According to DFT-HSE06, Sb_Cd in wurtzite CdSe (remark: a further charge may be stable; a charge may not be stable) has a highest thermodynamically stable charge state of 2 e.

According to DFT-HSE06, Zr_Zn in GaInZnO₄ (R3m) (remark: a further charge may be stable) has a highest thermodynamically stable charge state of 2 e and a minimum stable charge state of 0.00 e.

According to DD-RSH-CAM, Ge_P in zinc-blende GaP (remark: this method missed its lab check) has a highest thermodynamically stable charge state of 1 e and a minimum stable charge state of -1 e.

According to r2SCAN+rVV10 with HSE06 band edges, Ca_B in h-BN (P6₃/mmc) (remark: this method missed its lab check) has a highest thermodynamically stable charge state of 1 e and a minimum stable charge state of -1 e.

At the r2SCAN with HSE06 band edges level, Arᵢ in wurtzite GaN (P6₃mc) (remark: the carriers may be the host's own; a lower state may be missing) shows a highest thermodynamically stable charge state of 2 e and a minimum stable charge state of 0.00 e.

According to r2SCAN with HSE06 band edges, Cr_Hf in ferroelectric orthorhombic HfO₂ (remark: a further charge may be stable; this method missed its lab check) has a highest thermodynamically stable charge state of 2 e.

At the DFT-HSE06 level, Bi_Hf in HfSiO₄ (I4₁/amd) (remark: this method missed its lab check) shows a highest thermodynamically stable charge state of 1 e and a minimum stable charge state of -1 e.

At the r2SCAN+rVV10 with HSE06 band edges level, Bi_Mo in molybdenite (MoS₂) (P6₃/mmc) (remark: a charge may not be stable; this method missed its lab check) shows a highest thermodynamically stable charge state of 1 e and a minimum stable charge state of -3 e.

At the r2SCAN with HSE06 band edges level, Bi_P in ordered Ga₀.₂₅Al₀.₇₅P (P4̄3m) (an ordered alloy) shows a highest thermodynamically stable charge state of 1 e and a minimum stable charge state of 0.00 e.

According to DD-RSH-CAM, interstitial P in zinc-blende InAs (F-43m) (remark: a lower state may be missing; this method missed its lab check) has a highest thermodynamically stable charge state of 1 e and a minimum stable charge state of 0.00 e.

At the DFT-HSE06 level, Liᵢ in α-quartz SiO₂ (P3₂21) (remark: a lower state may be missing; a further charge may be stable; this method missed its lab check) shows a highest thermodynamically stable charge state of 1 e and a minimum stable charge state of 0.00 e.

According to DFT-HSE06, Ruᵢ in B-Nb₂O₅ (remark: a lower state may be missing; a charge may not be stable; a further charge may be stable; the carriers may be the host's own; this method missed its lab check) has a highest thermodynamically stable charge state of 6 e.

According to DD-RSH-CAM, As_Al in α-AlF₃ has a highest thermodynamically stable charge state of 2 e and a minimum stable charge state of -4 e.

At the DD-RSH-CAM level, Siᵢ in cubic Y₂O₃ (remark: a lower state may be missing; a further charge may be stable; this method missed its lab check) shows a highest thermodynamically stable charge state of 4 e and a minimum stable charge state of -2 e.

At the DFT-HSE06 level, interstitial Cu in zinc-blende InSb (F-43m) (remark: a lower state may be missing; this method missed its lab check) shows a highest thermodynamically stable charge state of 1 e and a minimum stable charge state of 0.00 e.

According to r2SCAN with HSE06 band edges, F_O in B-Ta₂O₅ (C2/c) (on the 8f site with 2 Ta neighbours at a mean 1.92 Å) (remark: a further charge may be stable; this method missed its lab check) has a highest thermodynamically stable charge state of 1 e and a minimum stable charge state of 0.00 e.

According to DD-RSH-CAM, interstitial F in ZrO2 (Pca21) (remark: a lower state may be missing; the guest may have taken a host atom's site; a further charge may be stable; this method missed its lab check) has a highest thermodynamically stable charge state of 1 e.

According to DFT-HSE06, interstitial H in alpha-GeSe (Pnma) has a highest thermodynamically stable charge state of 1 e and a minimum stable charge state of -1 e.

At the DFT-HSE06 level, Al_Ti in rhombohedral TiBaO₃ (remark: not checked against measurements) shows a highest thermodynamically stable charge state of 1 e and a minimum stable charge state of -1 e.

According to DD-RSH-CAM, Ce_La in hexagonal La₂O₃ (remark: a further charge may be stable; not checked against measurements) has a highest thermodynamically stable charge state of 1 e and a minimum stable charge state of -1 e.

At the r2SCAN with HSE06 band edges level, Nb_Si in 4H-SiC (on the 2a site with 4 C neighbours at a mean 1.88 Å) shows a highest thermodynamically stable charge state of 1 e and a minimum stable charge state of -1 e.

At the dielectric-dependent range-separated hybrid r2SCAN level, In substituting for Sn in free-standing monolayer SnO shows a q_max (stable charge states) of 1 e and a lowest stable charge state of -1 e.

According to DD-RSH-CAM, Mo on Li's site in ferroelectric LiNbO3 (R3c) has a highest thermodynamically stable charge state of 5 e and a minimum stable charge state of -1 e.

At the r2SCAN with HSE06 band edges level, Cr_Al in CuAu-ordered Ga₀.₅Al₀.₅As (an ordered alloy) (remark: this method missed its lab check) shows a highest thermodynamically stable charge state of 1 e.